Simulation summary

wurtzite zinc(II) oxide, Cu$_{Zn}$–Al$_{Zn}$ center, q = +1, S = 1/2, approximate Cs symmetry
functional: DD-PBE0 on HSE06 geometries
total spin population on the Al atoms: 0.00 electrons
total spin population on the Cu atoms: 0.78 electrons
total spin population on the O atoms: 0.21 electrons
total spin population on the Zn atoms: 0.01 electrons

Si(111) covered by 1 ML F (one per top Si atom), etch step (*Si)2SiF2 + Br(g) → (*Si)SiBrF2 + *Si• (Br• breaking the Si-Si back bond; once the site has reacted with 1 F2), surface area of 1.15 nm² per cell
functional: r2SCAN+rVV10
remark: an adsorbed atom starts beneath the surface; without the halogen atom's spin-orbit coupling
zero-point energy change upon adsorption prior to reaction: 0 eV

amorphous Ga$_2$O$_3$, O atom (bonded to 3 Ga; 2.70 Å from the defect) at an O vacancy (charge 0; the missing O was bonded to 3 Ga; nearest metals Ga at 1.4 Å, Ga at 1.7 Å, Ga at 2.3 Å, Ga at 3.3 Å and Ga at 3.4 Å)
functional: r²SCAN
remark: not checked against measurements; a learned potential made the glass; includes a lasting rearrangement of the glass; with the core hole its sign may differ
initial-state contribution to the O 1s binding energy shift from the average over O atoms in the defect-free film: -0.10 eV
initial-state O 1s core-level binding energy shift relative to the same atom in the defect-free structure: -0.01 eV

reaction Sc(N(CH3)2)3* → Sc(CH3NCH2)(N(CH3)2)2* + H* on Al/Sc-terminated Al3Sc(111) precovered with 3.4 CH3CH(CH2)CH3 per nm², in-plane cell area 2.03 nm²
functional: harmonic transition-state theory on RPBE//rev-vdW-DF2
remark: may be too fast, as any rise to the separated fragments isn't counted; the reactant is unbound in this method, so this means little
log₁₀ of the forward rate constant k$_f$ (s⁻¹) at 200 °C: -36.5
log₁₀ of the forward rate constant k$_f$ (s⁻¹) at 300 °C: -28.5
log₁₀ of the forward rate constant k$_f$ (s⁻¹) at 400 °C: -22.8

aqueous conversion of [Ba(C6H6O7)(H2O)8] (bicapped square antiprismatic, singlet, ligand bound by 1 alcohol OH and 1 carboxyl O, protonated at carboxyl O and coordinated alcohol O) to [Ba(C6H6O7)(H2O)7] (capped square antiprismatic, singlet, ligand bound by 2 carboxyl O, protonated at alcohol O and carboxyl O), balanced by liquid water; ligand, in any protonation state: citrate
functional: ωB97M-V/SMD//B3LYP-D4 with 12 explicit outer waters and a learned potential's vibrations
remark: not checked against measurements; unsure by about 10 kJ/mol
standard Gibbs energy change at 25 °C: 13.0 kJ mol⁻¹

CH2 adsorbed on Mo(110) precovered with 6.2 I per nm², 1.12 nm² cell
functional: optB88-vdW//rev-vdW-DF2
remark: the same calculation in rev-vdW-DF2 missed its lab check on clean surfaces
reaction energy of formation from gaseous CH$_4$ and gaseous H$_2$: 0.63 eV
adsorption energy difference from the bare surface (positive if weaker): 0.33 eV

normal spinel magnesium aluminum oxide, Er$_{Mg}$ center
functional: DD-RSH-CAM
remark: a lower state may be missing; the carriers may be the host's own; a further charge may be stable; this method missed its lab check
maximum stable charge state: 1 e

dissociation of adsorbed SiH$_3$CH$_3$ into SiH$_2$CH$_3$* and H* on Ni-terminated δ-Ni$_2$Si(100) (lattice parameters b < a < c) bearing 13.4 Si atoms per nm², in-plane cell area 1.05 nm²
functional: optB88-vdW//rev-vdW-DF2
remark: not checked against measurements; the surface itself rearranges
energy change of the surface reaction, each species adsorbed on its own: -1.17 eV

N vacancy near the heterointerface of Al$_{0.5}$Ga$_{0.5}$N grown pseudomorphically on GaN(0001), 6.0 Å from interface 1 into the Al$_{0.5}$Ga$_{0.5}$N facing the Ga-polar (0001) face of GaN, bonded to 2 Al plus 2 Ga
functional: TASK
remark: one site in one model; the same calculation in HSE06 missed its lab check
trap energy E$_T$ − E$_V$ for the +3/+1 transition, with respect to the GaN valence band: 0.20 eV
trap energy E$_T$ − E$_V$ for the +1/0 transition, with respect to the GaN valence band: 2.96 eV

hexagonal La2O3 [P-3m1], Al on La's site next to Y on La's site, charge 0, C1 but nearly Cs symmetry
functional: RPBE at r2SCAN's lattice
average distance between the defect Al atom and 4 neighboring O atoms: 1.811 Å

initially clean α-Al$_2$O$_3$(1-102) surface with 0.8 O atoms per nm² each replaced by 2 Br, surface area of 1.22 nm² per cell
functional: rev-vdW-DF2//r2SCAN+rVV10
vacuum potential energy step change from the unmodified surface, relative to the deep-slab potential: 0.84 eV

one H atom on free-standing pristine monolayer 1H-WS2
functional: r2SCAN+rVV10
remark: r2SCAN+rVV10 missed the one such barrier measured; bonds of the sheet break open; the atom probably desorbs more easily than it passes
energy barrier from its landing spot through the sheet to the opposite side: 1.01 eV